First-principles data

* LiAu [P4/nmm], 2 + 2 superlattice: vdW-DF2 (remark: doubtful: it relaxed to a cell whose proportions differ from the given one's by over 8%) cell volume per atom 19.4 A^3/atom